Simulation summary

rutile SnO2 (P42/mnm), Au on Sn's site, charge 0, spin 1/2, about C2h symmetry
functional: HSE06
integrated spin density summed over all Au sites: 0.42 electrons
integrated spin density summed over all O sites: 0.57 electrons
integrated spin density summed over all Sn sites: 0.01 electrons

a-Ga-Zn-O (cation ratio Ga:Zn = 1:1), Ga atom (neighbours O at 1.79, 1.83, 1.86 and 1.86 Å; nearest metal Ga at 3.11 Å), sample 6, generated by quenching, no defect introduced
functional: LAK ΔSCF on r2SCAN geometries
remark: not checked against measurements; a learned potential made the glass
gallium 2p core-level binding energy minus its mean value in the film without defects: -0.22 eV

2H-MoS2 (P63/mmc), C on S's site next to C on S's site, 2H polytype, at the measured lattice, charge -2, D3h symmetry, local vibrational mode: the highest of 4, shared by the defect's C and C
functional: r²SCAN
harmonic vibrational frequency: 716 1/cm
harmonic wavenumber for ¹²C → ¹³C isotopic substitution at both C sites of the defect: 690 1/cm

m-hafnium dioxide, lutetium substituting for hafnium neighboring interstitial copper, charge +1, spin 1/2, about C1 symmetry, nucleus: O with 1 Cu at 1.91 Å and 3 Hf at 2.13 to 2.19 Å, 1.91 Å from the atom with the most spin
functional: PBEsol on HSE06 geometries
¹⁷O A_iso: -27.0 MHz
anisotropic ¹⁷O hyperfine coupling constant b (A∥ = a + 2b): -19.0 MHz
oxygen-17 quadrupole coupling constant (QCC): -3.60 MHz
Voronoi spin population of the atom: 0.113 electrons

adsorbed PH3 on rutile GeO2(110) after fluorination to 5.6 terminal plus 5.6 bridging F per nm², adsorbed without dissociation, 0.93/nm²
functional: rev-vdW-DF2//r2SCAN+rVV10
remark: not checked against measurements; depends on the slab's thickness
adsorption energy E_ads (negative = exothermic): -0.27 eV

clean Nb(110) surface after uptake of 19.6 H atoms/nm², reaction H(g) → H(surface), in-plane supercell area: 0.92 nm2
functional: rev-vdW-DF2//r2SCAN+rVV10
remark: r2SCAN+rVV10 missed its lab check
mean energy change of the reaction on going from zero to this coverage: -3.19 eV

gaseous SiF(NCO), name: fluoro(isocyanato)silicon
functional: binary-encounter-Bethe (BEB) theory on G0W0 levels//ωB97X-D3(BJ)
remark: this method missed its lab check
σ_max (total electron-impact ionization): 8.50 Å²

OH/NH-terminated β-Si3N4(0001) with 6.0 OH nm⁻² and 6.0 NH nm⁻², Cl atom (bonded to Ta; accepting 2 H bonds from O; one of 5 alike) of intact adsorbed TaCl5, coverage 0.67 × 10¹⁴ cm⁻²
functional: PBEsol ΔSCF on r2SCAN+rVV10 geometries
remark: its lab check passed, but had no case like this; the surface is metastable, as it has a lower form; a bond of the surface opens
binding energy Eb of the chlorine 2p3/2 level with respect to the vacuum level of the surface without adsorbates (calibrated to one measured line): 204.20 eV

a-In-Zn-O (cation ratio In:Zn = 2:1), In atom (neighbours O at 2.10, 2.11, 2.21, 2.25 and 2.35 Å; nearest metal Zn at 3.09 Å; 2.03 Å from the defect) at an O vacancy with one H 3.6 Å away (charge 0; as H on metal; the missing O was bonded to 3 In; the metals nearest to the vacant site are In at 2.0 Å, In at 2.0 Å, In at 2.7 Å, In at 3.4 Å and In at 3.5 Å)
functional: r²SCAN
remark: a learned potential made the glass; it may ionize in a larger cell; this form is never the stable one in HSE06
s-projected atomic spin population (PAW sphere): 0.024 electrons
l = 1 projected spin population in the atom's PAW augmentation sphere: 0.020 electrons
spin-up minus spin-down d occupation in the atom's PAW sphere: 0.007 electrons

Ge4SeS3 (P-1), Sn on Se's site, an ordered alloy, in the growth that favours it most, with chemical potentials relative to the elements of -0.47 eV for Sn and -0.48 eV for Se
functional: r2SCAN+rVV10 with HSE06 band edges
remark: not checked against measurements
E_form at the VBM (q = -2): 4.06 eV

reaction Al(CH3)2Cl* → Al(CH3)2* + Cl* on Al-terminated θ-CuAl2(001) precovered with 2.2 hfac per nm², 1.83 nm² cell, hfac: hexafluoroacetylacetonate
functional: harmonic transition-state theory on r2SCAN+rVV10//rev-vdW-DF2
remark: the same calculation in rev-vdW-DF2 missed its lab check on clean surfaces' barriers; the layer has a lower arrangement that the search missed; the surface itself rearranges; counts from the reactant's rearranged layer; the top may be too high, as its layer is in a higher form than the reactant's; the search may have missed a lower arrangement of the layer; any barrier to entering the layer is left out; may be too fast, as any rise to the separated fragments isn't counted
log₁₀ of the reaction probability per gas-surface collision at 300 °C, without blocking by the layer: -0.3

BH3* → BH2* + H* on Ru(0001) with 3.1 nm⁻² of preadsorbed N,N'-dimethylacetamidinate, 1.59 nm² cell, Me-amd: N,N'-dimethylacetamidinate
functional: optB88-vdW//rev-vdW-DF2
remark: the same calculation in rev-vdW-DF2 missed its lab check on clean surfaces' barriers; the clean surface's cell may differ in width
transition-state energy relative to that on the clean surface, both referenced to the gas phase: 0.19 eV

cubic diamond (carbon), oxygen on a lattice site neighboring tin on a lattice site, charge -2, C1 but nearly Cs symmetry, atom: the defect's O, with 1 C and 1 Sn as neighbours
functional: r²SCAN
bond angle θ(C-O-Sn): 118 °

θ-aluminium oxide, aluminum vacancy, Al site in a shell of 4 O, mean radius 1.77 Å, charge states +1 and 0 with net moments of 2 μB and 3 μB respectively
functional: HISS
remark: the spin is unsure; one vibration describes it poorly; such barriers missed their lab check, and real ones can be far lower
classical hole trapping barrier from configuration-coordinate potential energy curves, defect charge 0 before capture: 0.15 eV

h-boron nitride, nitrogen-on-boron antisite defect neighboring interstitial hydrogen, at the measured lattice, charge 0, spin 1/2, about Cs symmetry, nucleus: B with 3 N at 1.44 to 1.45 Å, 3.06 Å from the atom with the most spin, mean of 2 alike
functional: PBEsol on HSE06 geometries
isotropic component of the boron-11 hyperfine interaction: -0.12 MHz
¹¹B anisotropic hyperfine constant b (A∥ = a + 2b): 0.67 MHz
nuclear quadrupole coupling constant of ¹¹B: 3.45 MHz
Voronoi spin population of the atom: 0.001 electrons

an extra Rh atom in amorphous Ta2N, relaxed from the largest voids, mean over sites
functional: r²SCAN
remark: not checked against measurements; a learned potential made the glass; an estimate, as the glass settled further at some sites
heat of solution relative to bulk Rh: -0.59 eV

non-crystalline In–Ga–Zn oxide with [In]:[Ga]:[Zn] = 5:1:6, In atom (bonded to 6 O; 3.96 Å from the defect) at interstitial H (charge +1; as a hydroxyl; nearest metals In at 2.6 Å, In at 2.7 Å, In at 2.7 Å, Zn at 2.9 Å and Ga at 2.9 Å)
functional: r²SCAN
remark: such values missed their lab check, which had only other elements; a learned potential made the glass; includes a lasting rearrangement of the glass
QCC C_Q for In-115: -117 MHz
quadrupolar asymmetry parameter ηQ: 0.10

H adatom on Rh(111) at an hfac precoverage of 1.9×10¹⁴ cm⁻², 1.57 nm² cell, hfac: hexafluoroacetylacetonate
functional: r2SCAN+rVV10//rev-vdW-DF2
remark: the same calculation in rev-vdW-DF2 missed its lab check on clean surfaces; the slab's lower magnetic state isn't used
energy of formation from H2(g): -0.56 eV

gas-phase abstraction Sc(acac)3 + H → Sc(CH3C(O)CHC(CH2)O)(acac)2 + H2, acac: acetylacetonate
functional: ωB97M-V//ωB97X-D3(BJ)
remark: this method missed its lab check on activation energies
enthalpy barrier at 298 K with respect to the free reactants on the doublet potential energy surface: 29.3 kJ/mol

a-In-Zn-O (cation ratio In:Zn = 5:1), Zn atom (neighbours O at 1.95, 2.03 and 2.06 Å; H at 1.67 Å; nearest metal In at 3.01 Å; 1.67 Å from the defect) at an O vacancy holding two H (charge +2; as one H on metal and a hydroxyl; the missing O was bonded to 2 In and 1 Zn; nearest metals Zn at 1.8 Å, In at 2.2 Å, In at 2.5 Å, In at 3.4 Å and In at 3.4 Å)
functional: r²SCAN
remark: such values missed their lab check; a learned potential made the glass
electric quadrupole interaction constant C_Q(⁶⁷Zn): 17.2 MHz
quadrupolar asymmetry parameter ηQ: 0.41

MgO(100) (clean surface), C atom (in a molecule with no bond to the surface; bonded to 3 H and N; one of 6 alike) of intact adsorbed HfCp(NMe2)3, coverage 0.71 × 10¹⁴ cm⁻²
functional: PBEsol ΔSCF on r2SCAN+rVV10 geometries
remark: its lab check passed, but had no case like this
binding energy Eb of the carbon 1s level with respect to the vacuum level of the surface without adsorbates (calibrated to one measured line): 290.38 eV

H12Si108 model of a-Si:H with 10% H, reaction Si-H + H2S → Si-SH + H2 of one molecule with one Si-H bond, at one 1.49 Å bond picked as typical, with the attacked Si bonded to 1 H and 3 Si, and the leaving H to 1 Si, at the transition state
functional: r2SCAN+rVV10
remark: a learned potential made the glass; other bonds change too
Bader charge on the attacked Si atom: -0.15 e
net atomic charge of the leaving H from Bader analysis: -0.22 e
AIM charge on the sulfur atom from the reactant molecule: -0.55 e
Bader charge on the transferred H atom: 0.10 e

a-In-Zn-O (cation ratio In:Zn = 1:2), Zn atom (bonded to 4 O; to 5 O without the defect; 3.61 Å from the defect) at an O vacancy holding one H (charge +1; as H on metal; the missing O was bonded to 3 In and 2 Zn; nearest metals Zn at 1.9 Å, In at 2.1 Å, In at 2.5 Å, In at 2.7 Å and Zn at 2.7 Å)
functional: r²SCAN
remark: not checked against measurements; a learned potential made the glass; without the cell's charged background, about 0.2 eV higher per unit of positive charge; with the core hole its sign may differ
Zn 1s binding energy shift in the initial-state approximation, relative to the Zn mean in the pristine film: 0.07 eV
initial-state chemical shift of the Zn 1s XPS binding energy from the same atom's defect-free value: 0.15 eV

zinc-blende boron monophosphide, platinum substituting for boron
functional: DD-RSH-CAM
remark: a charge may not be stable
highest stable charge state: 2 e

α-cristobalite SiO2(101) with 4.9 single silanols per nm², gain peak (mostly the antisymmetric Si-O stretch of O bonded to two Si) in the infrared difference spectrum (after less before, reacting groups only, field normal to the surface, 20 cm-1 line width) of the step O-H* + Si(nPr)(OMe)3 → O-Si(OMe)3* + C3H8, 1.6 nm² cell
functional: r2SCAN+rVV10
remark: such values missed their lab check in r2SCAN+rVV10; the product may have lower forms
harmonic frequency: 1160 1/cm

beta-gallia, hafnium substituting for gallium neighboring zinc substituting for gallium, charge +1, spin 1/2, on the Ga site with 4 O at a mean 1.84 Å and the Ga site with 6 O at a mean 2.00 Å, about C1 symmetry, nucleus: Zn with 4 O at 1.90 to 1.98 Å, part of the defect, 1.98 Å from the atom with the most spin
functional: r2SCAN on HSE06 geometries
quadrupole coupling constant of ⁶⁷Zn: 20.3 MHz
Voronoi spin population of the atom: 0.009 electrons

niobium-doped GeO2 in the rutile (P42/mnm) structure (Nb on 4.17% of Ge sites, 1.5×10²¹ Nb atoms per cm³), neutral dopants on a regular lattice, r2SCAN cell of the dopant-free crystal, SOC off
functional: LAK on r2SCAN geometries
remark: not checked against measurements
calculated intrinsic band gap of the host material: 2.870 eV

rhombohedral perovskite lanthanum aluminum oxide, copper substituting for aluminum, in the q = -2 charge state
functional: r²SCAN
remark: such values missed their lab check
O 1s binding-energy shift from the defect-free crystal in the initial-state approximation (average of 6 atoms 2.1 Å from the defect center): -0.58 eV

aqueous oxidation of the Si-B bond of SiH2(OH)-BH3⁻ (a cluster model of boron-doped silicon) by H2O2 with F⁻, 3 extra waters included explicitly, relative to the preassociated etchant at 1 M, single-step oxidation path
functional: ωB97M-V/SMD//B3LYP-D4
remark: this method missed its lab check; continuum solvation is poor at so high a charge
ΔG(separated reactants → reactant complex) at 25 °C: 23.9 kJ/mol
GTS − G_reactants (separated reactants) for forming Si-O and B-O, breaking Si-B and O-O and transferring H, at 25 °C: 133.2 kJ/mol
Gibbs free energy of the product complex relative to the separated reactants at 25 °C: -463.7 kJ/mol

Si2N2O (Cmc21), Co on Si's site, charge -1, spin 2, about C1 symmetry, nucleus: Si with 1 O at 1.63 Å and 3 N at 1.68 to 1.73 Å, 3.01 Å from the atom with the most spin
functional: HSE06
Voronoi spin population of the atom: 0.010 electrons
s-projected spin magnetization within the atom's PAW sphere: -0.001 electrons
local p-channel spin population (PAW-sphere projection): 0.001 electrons
atomic d spin population ρd (PAW sphere): 0.005 electrons

Sr/Mo co-substituted Pca2₁ HfO2 (Sr on 3.12% of cation sites, Mo on 3.12% of cation sites), at zero stress, single quasirandom Hf30SrMoO64 supercell without domain walls, tensor axes: 1 long axis, 3 along P (P = 0 in fluorite)
functional: r²SCAN
remark: not checked against measurements
elastic modulus C44: 90 GPa
elastic modulus C55: 81 GPa
elastic modulus C66: 124 GPa

cubic ordered Ga0.25Al0.75P (No. 215), cerium substituting for gallium, alloy with an ordered atomic arrangement
functional: DD-RSH-CAM
remark: a charge may not be stable; not checked against measurements
highest stable charge state: 1 e
lowest stable charge state: 0.00 e